First-principles data

HSE06 predicts that RuW2Ta2 (No. 12) has a min. optical phonon freq. at Γ (imag. as negative) of 121.5 cm-1.
r2SCAN gives Ga2B2AsP3 (No. 6) a ρ of 4.220 g/cm3, an average distance from each atom to its closest neighbor of 2.077 angstrom, a unit-cell parameter a of 5.848 angstrom, a b of 3.532 angstrom, a unit-cell parameter c of 6.267 angstrom and a β angle of the conventional unit cell of 90.17 degrees.
WC gives L12 Ni3Pt (+1.5% equibiaxial strain in (001), other strain components zero) a magnetization M of 0.61 μ_B/atom. Experiment gives unstrained Ni3Pt (Cu3Au type, Pm-3m) a saturation moment per atom of 0.415 μB (0 K, ordered state).
MACE-MPA-0 (machine-learned potential) predicts that Al6InSb3As4 (No. 12) has a volume of 21.4 Å³ per atom.
SevenNet-l3i5 (machine-learned potential) predicts that RuCdF6 (No. 148) (remark: without LO-TO splitting) has a highest optical phonon frequency at Γ of 580 cm-1.
LDA gives cristobalite-type AlPO4 (I-4) (-1% biaxial strain in the (001) plane) a strain energy per atom of 0.575 meV per atom and a direction-averaged in-plane stress σip (positive for tension) of -0.290 GPa.
PET-OMAD-S+D3(BJ) (machine-learned potential) gives ordered WS0.75Se1.25 (No. 156) ((0001)-plane biaxial strain: +1.2%) (remark: without LO-TO splitting) a highest optical phonon frequency at Γ of 413 cm-1.
r2SCAN gives Nb2H (No. 21) a density of electronic states g(E) within roughly 0.2 eV on either side of the Fermi level of 0.570 states/eV per atom, an average band velocity magnitude at EF of 5.009 10⁵ m/s, a direction-averaged ωp of 6.001 eV and a mean ρ0 × λ over crystal directions of 8.652 10⁻¹⁶ Ω m².
vdW-DF3-opt2 predicts that Ba4SeSH4 (Cmmm) has an electron effective mass m* of 0.49 m_e.
HSE06 predicts that CrB-type scandium monosilicide (external pressure of 7.5 GPa) has a computed band gap Eg of 0.00 eV. Experiment gives ScSi (Cmcm) at ambient pressure a band gap of 0 eV (metallic, no gap).
PET-OMAD-S+D3(BJ) (machine-learned potential) predicts that Zr3SeS5 (No. 146) (+1% equibiaxial strain in (0001), other strain components zero) has a min. optical phonon freq. at Γ (imag. as negative) of 78.94 cm-1.
r2SCAN predicts that ordered KTe0.5Se1.5 (No. 9) (remark: doubtful: it relaxed to a cell whose proportions differ from the given one's by over 8%) has a bulk elastic modulus of 13 GPa.
MACE-MPA-0 (machine-learned potential) gives AgPd7 (No. 225) a min. optical phonon freq. at Γ (imag. as negative) of 89.45 cm-1.
SevenNet-0+D3(BJ) (machine-learned potential) gives CdAl2SnO6 (P-3m1) a single-crystal elastic constant C44 of 55.91 GPa and a Poisson's ratio (Hill) of 0.305.
HSE06 predicts that LaPdGa2Si (I4mm) has a min. optical phonon freq. at Γ (imag. as negative) of 101.9 cm-1.
PBEsol gives Sn7S2SeTe4 (R3m) a volume of 28.0 Å³ per atom.